Computed values

intermetallic RuPtPdCu (F-43m), on the lattice of FePtPdCu | SCAN+rVV10 | density of states within about 0.2 eV of the Fermi level 0.754 states/eV per atom | mean Fermi velocity 2.745 10⁵ m/s | spin polarisation near the Fermi level -17.49 % | largest spin moment on one atom 1.916 μB
intermetallic Mg<sub>3</sub>Au<sub>4</sub>Ga (P4/mmm) | DFT (r2SCAN) | density of states within about 0.2 eV of the Fermi level 0.268 states/eV per atom
Co<sub>2</sub>NiO<sub>3</sub> (cobalt nickel oxide) (P-3m1) | DFT (r2SCAN) (remark: not the ground state; doubtful) | density of states within about 0.2 eV of the Fermi level 0.325 states/eV per atom | spin polarisation near the Fermi level -100 % | largest spin moment on one atom 2.529 μB
UAl2 (Fd-3m), +2.4% uniaxial strain along [001] | WC | density of states within about 0.2 eV of the Fermi level 1.769 states/eV per atom | spin polarisation near the Fermi level 38.09 % | largest spin moment on one atom 1.995 μB
NbVBr6 (Fm-3m), at 2 GPa | DFT (r2SCAN) | density of states within about 0.2 eV of the Fermi level 0.506 states/eV per atom | spin polarisation near the Fermi level -95.68 % | largest spin moment on one atom 2.529 μB
Ga<sub>3</sub>SbSTe<sub>5</sub> (R3m) | r²SCAN+D3(BJ) | density of states within about 0.2 eV of the Fermi level 0.291 states/eV per atom
HfSnPtTe<sub>6</sub> (hafnium tin platinum telluride) (P3m1), at 3 GPa | TM | density of states within about 0.2 eV of the Fermi level 0.368 states/eV per atom
intermetallic AuGa (Pnma) | HISS (remark: doubtful: it relaxed to a cell whose proportions differ from the given one's by over 8%) | density of states within about 0.2 eV of the Fermi level 0.239 states/eV per atom